DFT results

## cubic TaW$_{2}$Co intermetallic (Fm$\bar{3}$m, #225)
PBEsol results
remark: not the ground state
net magnetic moment: 0.4 μB per atom